1. NbVPt3Zn (space group I4/mmm): AM05 (remark: doubtful: it includes the strain energy of another functional's geometry) energy of mixing ΔE_mix (reference states: V₂Pt₃Zn and Nb₂Pt₃Zn, both in space group P4/mmm) 8.921 meV/atom